Compound, Symmetry, System, Method, Remark, Result
Y3Mg3Ir2Pd, P-62m, "(10-10) surface plane, top layer a half layer of YMgPd, then Mg", r2SCAN, -, outward relaxation of surface Mg atoms relative to the slab center -0.10 Å; outward relaxation of surface Y atoms relative to the slab center -0.36 Å; outward relaxation of surface Pd atoms relative to the slab center -0.20 Å
CdGa2SnAs4, I-42m, "(001) surface plane, top layer a half layer of Ga, then 2 As", r²SCAN+rVV10, -, outward relaxation of surface Ga atoms relative to the slab center -1.23 Å
Ca5MgZn2, I4/mcm, "(101) surface plane, top layer Ca, then Zn", r2SCAN, -, electron work function 2.78 eV
diamond-cubic Ge, Fd-3m, "H on Ge's site, in the growth that favours it most", r²SCAN with HSE06 band edges, further charges may be stable, defect formation energy at mid-gap 3.06 eV
Nb5GaSb2, I4/mcm, "(100) surface plane, top layer Nb, then Sb", r2SCAN, -, outward relaxation of surface Nb atoms relative to the slab center -0.43 Å
rhodonite (manganese metasilicate), P-1, "(01-1) surface plane, top layer a half layer of O, then Mn (out of MnO), O (out of MnO), a half layer of O and Si, from the bulk band edges", r²SCAN+U, -, EA 3.04 eV
Cu2SiSe2.688S0.312, Cc, random alloy, HSE06, -, bandgap calculated with spin–orbit coupling (SOC) 1.47 eV; calculated bowing constant of the band gap 0.27 eV
TaNiP8, P-31c, "(0001) surface plane, top layer a half layer of Ni, then P", r2SCAN, -, average surface stress (f_xx + f_yy)/2 (positive in tension) 1.0 N/m